Computed values

r²SCAN predicts that O impurity diffusion in bulk bcc-Ta (remark: this method missed its lab check) has a migration barrier of the interstitial O of 1.07 eV.
GGA-PBEsol gives oxygen diffusion along the coincidence-site-lattice interface between iridium (111) and titanium-terminated TiN(111) (16:13 surface unit cells, twist angle 13.9°, in-plane strain in TiN of 0.8% and 0.8%) (remark: the same calculation in r2SCAN missed its lab check; an idealized interface) a migration barrier of the interstitial O (along [-101]) of 1.47 eV and a migration barrier of the interstitial O (along [1-21]) of 1.47 eV.
GGA-PBEsol gives O diffusion along the Σ13 (510)[001] symmetric tilt grain boundary in bcc W (remark: the same calculation in r2SCAN missed its lab check) a migration barrier of the interstitial O (along [001]) of 0.74 eV and a migration barrier of the interstitial O (along [1-50]) of 3.30 eV.
GGA-PBEsol predicts that O diffusion along the coincidence interface of Ru(0001) with Si-terminated 3C-SiC(111) (4:3 surface unit cells, twist angle 30°, in-plane strain in SiC of 1.4% and 1.4%) (remark: the same calculation in r2SCAN missed its lab check; an idealized interface) has a migration barrier of the interstitial O (along [2-1-10]) of 1.42 eV and a migration barrier of the interstitial O (along [01-10]) of 1.42 eV.
r²SCAN gives O diffusion along the Σ17 (410)[001] symmetric tilt grain boundary in fcc Cu (remark: this method missed its lab check) a migration barrier of the interstitial O (along [001]) of 0.43 eV and a migration barrier of the interstitial O (along [1-40]) of 1.33 eV.
RPBE gives O lattice diffusion in face-centred cubic Ag (remark: the same calculation in r2SCAN missed its lab check) a migration barrier of the interstitial O of 0.36 eV.